| Formula | Case | Functional | Remark | Result |
|---|---|---|---|---|
| 2×1-reconstructed Si(100) slab with both atoms of every dimer singly H-terminated | C atom (in C5H13O2Si; bonded to 2 H and 2 C) of the adsorbed product of the step Si-H* + Si(nPr)(OMe)3 → Si-Si(nPr)(OMe)2* + MeOH, areal coverage of 0.85 per square nanometer | r²SCAN ΔSCF on r²SCAN+rVV10 geometries | not checked against measurements; the product may have lower forms | core-level C 1s binding-energy shift (relative to C bonded to 2 H and 2 C in gaseous Si(nPr)(OMe)3) -1.03 eV; initial-state part of the C 1s shift (relative to C bonded to 2 H and 2 C in gaseous Si(nPr)(OMe)3) 0.38 eV; final-state (screening) part of the C 1s shift (relative to C bonded to 2 H and 2 C in gaseous Si(nPr)(OMe)3) -1.41 eV |
| isolated system of one neutral bromine atom and one neutral lanthanum atom | lowest-lying state found, measured from the free-atom dissociation limit | scalar-relativistic MP2 | not checked against measurements | interatomic potential energy U(r) at r = 1.8 Å 8.452 eV; interatomic potential energy U(r) at r = 2 Å 0.898 eV; interatomic potential energy U(r) at r = 2.2 Å -2.712 eV; interatomic potential energy U(r) at r = 2.4 Å -4.264 eV |
| a-SiO$_2$ (4.1 OH/nm²) | full inhibitor layer of CF3C2H4SH (bound by CF3C2H4SH + OH* → C3H4SF3* + H2O), supercell area 1.45 nm², surface density 3.4 molecules per nm² | r²SCAN+rVV10 | this method missed its lab check on layers' densities and losses; one patch of a glass that a learned potential made; the full layer is unfavourable at 200 °C and 100 Pa; the slab has a lower form; this layer may not form | mean per-molecule reaction energy (ΔE) 0.42 eV; reaction energy of putting back the most weakly held molecule 0.46 eV |
| interstitial F in amorphous In-Ga oxide (In:Ga = 1:5) | at a site where it rests at charge -1 as a fluoride ion, with F bonded to Ga at 1.86 Å, Ga at 2.16 Å, Fermi level at the conduction band minimum, against ½F2 | HSE06 | a learned potential made the glass; not checked against measurements; one site in one model | formation energy in charge state -1 -3.16 eV |
| Mn substituting for Ni at the (110) twin boundary in MnP-type NiSi | one solute atom per 0.68 nm² | r2SCAN | not checked against measurements | energy of the solute at its most stable segregation site minus that on a substitutional site in bulk NiSi -0.14 eV |
| thermal ALD of Rh on Rh(211) from Rh(acac)(CO)2, then O2 | doses: 10 Pa for 2 s then 100 Pa for 10 s, with 5 s purges, acac: acetylacetonate | a mean-field microkinetic model on r²SCAN+rVV10//rev-vdW-DF2 (worse than guessing on published processes) | this model missed its lab check; every site acts as a step edge in the model; the precursor already loosens a ligand as it lands; the model has no sink for the precursor's carbon, so any that stays limits growth; saturation is unsure, as dense layers rebuild the surface; the slab's lower magnetic state isn't used; no growth of Rh, with solid Rh2O3 favoured; that may be false, as this functional puts deposition too far uphill; not yet steady | net areal density of Rh atoms added per cycle at 100 °C 0.088 atoms/nm² |
| gas-phase proton-transfer reaction MoF$_6$ + HCOOH → Mo(HCOO)F$_5$ + HF | - | transition-state theory with Eckart tunneling on ωB97M-V//ωB97X-D3(BJ) (ωB97X-V for some structures) | this method missed its lab check on rates | log₁₀ of the rate coefficient in cm³ molecule⁻¹ s⁻¹ at 100 °C in the high-pressure limit -20.6; log₁₀ of the rate coefficient in cm³ molecule⁻¹ s⁻¹ at 200 °C in the high-pressure limit -19.2; log₁₀ of the rate coefficient in cm³ molecule⁻¹ s⁻¹ at 300 °C in the high-pressure limit -18.2; log₁₀ of the rate coefficient in cm³ molecule⁻¹ s⁻¹ at 400 °C in the high-pressure limit -17.5 |
| Si$_3$N$_4$/Si(001) interface | Si atom (bonded to 1 N at 1.80 Å and 3 Si at 2.35 to 2.47 Å; 1.3 Å into the Si from the interface) in a stack | r²SCAN ΔSCF on HSE06 geometries | atoms' shifts narrowly missed their lab check; one small model of the interface; the frozen core made Si's shifts 12% too large in test molecules | Si 2p chemical shift from the average binding energy in the bulk-like region of the elemental Si 0.78 eV |
| electron-attachment-induced fragmentation of vapor-phase POCl$_2$ into PCl$_2$⁻ and neutral O | - | ωB97M-V//ωB97X-D3(BJ) | not checked against measurements | reaction threshold energy from thermochemistry at 0 K 3.16 eV |
| underdense amorphous InGaZnO$_4$ of density 5.53 g/cm³ | Zn atom (bonded to 4 O at 1.89 to 2.10 Å), pristine, quenched model 8 | HSE06 on r²SCAN geometries | such values missed their lab check; a learned potential made the glass | C_Q(⁶⁷Zn) 20.1 MHz |
| second activated complex formed as water breaks the Si–O bond of Si(OSiH$_3$)$_2$F-OSiH$_3$ (a cluster mimicking SiO$_2$) with the help of H$_3$PO$_4$ in an aqueous medium | 3 further explicit waters, etchant at 1 mol/L, associative path; at this point: H transfer | ωB97M-V/SMD//B3LYP-D4 | - | Si-O WBO (bond to leaving group) 0.69; q$_{IAO}$(central Si) 1.90 e; net atomic charge of the leaving O from IAO population analysis -1.00 e |
| isolated system of one neutral technetium atom and one neutral mercury atom | energies in the center-of-mass system, collision at zero impact parameter, lowest state found | scalar-relativistic ωB97M-V | not checked against measurements | minimum approach distance at an energy of 1 eV 2.329 angstrom; minimum approach distance at an energy of 3 eV 2.105 angstrom; minimum approach distance at an energy of 10 eV 1.821 angstrom; minimum approach distance at an energy of 30 eV 1.540 angstrom; minimum approach distance at an energy of 100 eV 1.231 angstrom; minimum approach distance at an energy of 300 eV 0.981 angstrom |
| reaction HMe-amd* → Me-amd* + H* on Al/Sc-terminated Al3Sc(111) | HMe-amd: N,N'-dimethylacetamidine, Me-amd: N,N'-dimethylacetamidinate | RPBE//rev-vdW-DF2 | - | barrier height from the adsorbed reactant to the transition state 0.44 eV; apparent activation barrier, referenced to the gas-phase reactant 0.21 eV |
| gas-phase reaction InH2Et → InHEt + H | - | ωB97M(2)//PBE0-D3(BJ) | not checked against measurements | bond dissociation energy at 298 K (as an enthalpy) 298.3 kJ mol⁻¹ |
| surface-hydroxylated (0001) α-Al$_2$O$_3$ (areal density of bridging OH = 15.3 nm⁻²) | S atom (in CH3O3S; bonded to 3 O and C; accepting 2 H bonds from O) of the adsorbed product of the step OH* + MeSO3H → O3SMe* + H2O, areal coverage of 0.73 per square nanometer | HSE06 ΔSCF on r²SCAN+rVV10 geometries | its lab check passed, but had no case like this; the product may have lower forms | S 2p3/2 binding energy (referenced to the vacuum level of the adsorbate-free surface, calibrated to one measured line) 172.91 eV |
| zincblende SiGe | boron at an interstitial site ($\mathrm{B_{i}}$), ordered compound, not a random alloy, M$_{tot}$(q = 0) = 1 μB, M$_{tot}$(q = -1) = 0 μB, q = -1 in a local, not global, energy minimum | DD-r²SCAN | one charge is never the lowest (negative U); a lower electronic state was found; such values missed their lab check | vertical defect-to-conduction-band transition energy, initial charge -1 0.42 eV; vertical emission energy for radiative capture of a hole by the defect in charge state -1 0.68 eV |